| Compound | Symmetry | Case | Functional | Remark | Result |
|---|---|---|---|---|---|
| CuMg2 | P6_222, hexagonal | +2% [1-100] uniaxial strain, lateral dimensions fixed | DFT (r2SCAN) | - | mean distance to the nearest neighbour 2.690 Å; shortest distance from Cu to its first shell of neighbours 2.610 Å; longest distance from Cu to its first shell of neighbours 2.746 Å |
| ZrHfY2O7 | Cm, monoclinic | at the lattice parameters of Y2HfGeO7 | DFT (PBEsol) | - | mean distance to the nearest neighbour 1.986 Å; mean distance from the Zr site to its 4 nearest neighbours 1.951 Å |
| barium titanate | C222_1, orthorhombic | +1.5% [001] uniaxial strain, lateral dimensions fixed | DFT (PBE) | - | mean distance to the nearest neighbour 2.083 Å; shortest distance from O to its first shell of neighbours 1.853 Å; longest distance from O to its first shell of neighbours 2.013 Å |
| SnPbAs2 | - | 2D form | DFT (PBEsol) | - | mean distance to the nearest neighbour 2.648 Å; height between the outermost atoms 5.164 Å; lattice constant a 4.115 Å; mean distance from the Sn site to its 4 nearest neighbours 2.639 Å |
| MoNbTe4 | - | 2D form | DFT (PBEsol) | - | mean distance to the nearest neighbour 2.722 Å; height between the outermost atoms 3.812 Å; lattice constant a 3.524 Å; lattice constant b 6.088 Å; mean distance from the Te site to its 3 nearest neighbours 2.744 Å |
| ZrScPb2 | Pmma | on the lattice of ZrTiPb2 | DFT (LDA) | - | mean distance to the nearest neighbour 2.919 Å; mean distance from the Sc site to its 12 nearest neighbours 3.144 Å |
| Bi2Mg2Ba | P-3m1, trigonal | +3% (0001) biaxial strain, out-of-plane dimension fixed | DFT (PBE) | - | mean distance to the nearest neighbour 3.127 Å; shortest distance from Ba to its first shell of neighbours 3.664 Å; longest distance from Ba to its first shell of neighbours 3.664 Å |
| double perovskite TiCa2SiO6 | - | +2.4% [001] uniaxial strain, lateral dimensions fixed | DFT (PBE) | - | mean distance to the nearest neighbour 1.988 Å; shortest distance from Ti to its first shell of neighbours 1.950 Å; longest distance from Ti to its first shell of neighbours 1.994 Å |
| ordered Ge0.75Si0.25 | R3m, rhombohedral | +2.4% (11-20) biaxial strain, out-of-plane dimension fixed | DFT (PBEsol) | - | mean distance to the nearest neighbour 2.457 Å; shortest distance from Si to its first shell of neighbours 2.451 Å; longest distance from Si to its first shell of neighbours 2.475 Å |
| InAlN2 | P3m1 | -4.5% uniaxial strain along [0001], other dimensions held | DFT (PBEsol) | - | mean distance to the nearest neighbour 1.922 Å; shortest distance from N to its first shell of neighbours 1.831 Å; longest distance from N to its first shell of neighbours 2.127 Å |
| NbTi3O8 | Pmm2 | +2.4% biaxial strain in the (010) plane, other dimensions held | DFT (r2SCAN) | - | mean distance to the nearest neighbour 1.891 Å; shortest distance from Ti to its first shell of neighbours 1.813 Å; longest distance from Ti to its first shell of neighbours 2.063 Å |
| scandium nitride | F-43m, cubic | at the lattice parameters of InN | DFT (PBE) | - | mean distance to the nearest neighbour 2.189 Å; mean distance from the Sc site to its 4 nearest neighbours 2.189 Å |
| Co2NiAl | Pmmm | on the lattice of Co2PtAl | DFT (PBEsol) | - | mean distance to the nearest neighbour 2.503 Å; mean distance from the Ni site to its 12 nearest neighbours 2.568 Å |
| AlGa2In3P6 | C2, monoclinic | at the lattice parameters of In3Ga2AlAs6 | DFT (PBEsol) | - | mean distance to the nearest neighbour 2.510 Å; mean distance from the P site to its 4 nearest neighbours 2.545 Å |
| RuTiO4 | Cmmm | on the lattice of ZrTiO4 | DFT (PBEsol) | - | mean distance to the nearest neighbour 2.001 Å; mean distance from the Ru site to its 6 nearest neighbours 2.017 Å |
| alpha-tungsten diphosphide | - | +4.5% [010]/[001] shear strain | DFT (PBEsol) | - | mean distance to the nearest neighbour 2.375 Å; shortest distance from P to its first shell of neighbours 2.187 Å; longest distance from P to its first shell of neighbours 2.789 Å |
| perovskite-type RbNbO3 | Amm2 | +2.4% uniaxial strain along [001], other dimensions held | DFT (PBEsol) | - | mean distance to the nearest neighbour 2.082 Å; longest distance from O to its first shell of neighbours 2.009 Å |
| BaCu2SnSe4 | Ama2 | -2.4% biaxial strain in the (100) plane, other dimensions held | DFT (PBE) | - | mean distance to the nearest neighbour 2.562 Å; shortest distance from Se to its first shell of neighbours 2.422 Å; longest distance from Se to its first shell of neighbours 2.605 Å |
| GaInO3 | R-3, rhombohedral | -2.4% [1-100] uniaxial strain, lateral dimensions fixed | DFT (PBE) | - | mean distance to the nearest neighbour 1.988 Å; shortest distance from O to its first shell of neighbours 1.955 Å; longest distance from O to its first shell of neighbours 2.299 Å |
| Hf3Si3N8 | R3, rhombohedral | +3.38% [0001]/[1-100] shear strain | DFT (PBEsol) | - | mean distance to the nearest neighbour 1.803 Å; shortest distance from Hf to its first shell of neighbours 1.962 Å; longest distance from Hf to its first shell of neighbours 2.207 Å |
| Nb3HfGe4 | Pmmn, orthorhombic | at the lattice parameters of HfNb3Si4 | DFT (PBEsol) | - | mean distance to the nearest neighbour 2.593 Å; mean distance from the Ge site to its 12 nearest neighbours 2.861 Å |
| CuPt-ordered InSb0.5As0.5 | - | +2.4% (0001) biaxial strain, out-of-plane dimension fixed | DFT (PBEsol) | - | mean distance to the nearest neighbour 2.723 Å; shortest distance from Sb to its first shell of neighbours 2.819 Å; longest distance from Sb to its first shell of neighbours 2.852 Å |
| Al3Ga4InN8 | Cm, monoclinic | +3% [001] uniaxial strain, lateral dimensions fixed | DFT (PBE) | - | mean distance to the nearest neighbour 1.964 Å; shortest distance from Al to its first shell of neighbours 1.933 Å; longest distance from Al to its first shell of neighbours 1.964 Å |
| ZrCl4 | P2/c | -3.6% biaxial strain in the (001) plane, other dimensions held | PBE+D3(BJ) | - | mean distance to the nearest neighbour 2.390 Å; shortest distance from Zr to its first shell of neighbours 2.321 Å; longest distance from Zr to its first shell of neighbours 2.662 Å |
| Sn7MgO8 | I4mm, tetragonal | +3.6% [100]/[001] shear strain | PBE+D3(BJ) | - | mean distance to the nearest neighbour 2.187 Å; shortest distance from Mg to its first shell of neighbours 1.984 Å; longest distance from Mg to its first shell of neighbours 1.986 Å |
| VTiO4 | P2_1/m, monoclinic | -3% [010] uniaxial strain, lateral dimensions fixed | DFT (PBEsol) | - | mean distance to the nearest neighbour 1.777 Å; shortest distance from O to its first shell of neighbours 1.694 Å; longest distance from O to its first shell of neighbours 1.988 Å |
| germanium nitride | P31c, trigonal | +2% [0001] uniaxial strain, lateral dimensions fixed | DFT (PBE) | - | mean distance to the nearest neighbour 1.861 Å; shortest distance from Ge to its first shell of neighbours 1.855 Å; longest distance from Ge to its first shell of neighbours 1.883 Å |
| GeSn2N4 | P2_1/m, monoclinic | +2% [001] uniaxial strain, lateral dimensions fixed | DFT (PBEsol) | - | mean distance to the nearest neighbour 1.932 Å; shortest distance from N to its first shell of neighbours 1.841 Å; longest distance from N to its first shell of neighbours 2.075 Å |
| BaB2ZrO6 | R-3, rhombohedral | -3% (0001) biaxial strain, out-of-plane dimension fixed | DFT (PBEsol) | - | mean distance to the nearest neighbour 1.562 Å; shortest distance from Zr to its first shell of neighbours 2.052 Å; longest distance from Zr to its first shell of neighbours 2.052 Å |
| SnVSe2S2 | P3m1, trigonal | -4.5% [1-100] uniaxial strain, lateral dimensions fixed | PBE+D3(BJ) | - | mean distance to the nearest neighbour 2.478 Å; shortest distance from V to its first shell of neighbours 2.353 Å; longest distance from V to its first shell of neighbours 2.555 Å |
| ZnGdPO | R-3m, rhombohedral | +1% [1-100] uniaxial strain, lateral dimensions fixed | DFT (PBEsol) | - | mean distance to the nearest neighbour 2.321 Å; shortest distance from P to its first shell of neighbours 2.370 Å; longest distance from P to its first shell of neighbours 2.524 Å |
| spinel zinc manganite | - | +2.4% [001] uniaxial strain, lateral dimensions fixed | DFT (PBEsol) | not the ground state | mean distance to the nearest neighbour 1.929 Å; shortest distance from O to its first shell of neighbours 1.920 Å; longest distance from O to its first shell of neighbours 1.987 Å |